{"compound": "Y6Mg5Ge", "space_group": "Cmmm", "method": "DFT-r2SCAN", "volume [Å³/atom]": 26.4}
{"compound": "NiCrO4", "space_group": "Cmcm", "method": "r2SCAN+U", "mean spins with what they induce (Ni) [μB]": 2}
{"compound": "Cu2InSe2S", "space_group": "Cc", "method": "DFT-r2SCAN", "mean Bader basin volume (Cu) [Å³]": 14.5, "mean Bader basin volume (In) [Å³]": 19.9, "mean Bader basin volume (Se) [Å³]": 28.3, "mean Bader basin volume (S) [Å³]": 25.8}
{"compound": "Y3Ag2Zn9", "space_group": "Immm", "method": "DFT-r2SCAN", "remark": "metallic, and in good metals electrons carry most of the heat", "bulk over shear modulus": 2.10, "longitudinal sound speed [km/s]": 4.47, "transverse sound speed [km/s]": 2.41, "mean sound speed [km/s]": 2.69, "Debye temperature [K]": 306, "minimum lattice thermal conductivity [W/(m K)]": 0.76}
{"compound": "Y3GaSn2", "space_group": "Pnma", "method": "DFT-r2SCAN", "mean Bader charge (Y) [e]": 1.51, "mean Bader charge (Ga) [e]": -1.16, "mean Bader charge (Sn) [e]": -1.69}
{"compound": "IrSnGe", "space_group": "F-43m", "method": "DFT-r2SCAN", "formation energy [eV/atom]": -0.20}
{"compound": "Sr3Ca3Ga4", "space_group": "Amm2", "method": "DFT-r2SCAN", "volume [Å³/atom]": 31.7}
{"compound": "TiAg2", "space_group": "P6/mmm", "method": "DFT-r2SCAN", "nearest neighbours (Ag–Ag) [Å]": 2.69, "nearest neighbours (Ti–Ti) [Å]": 2.70}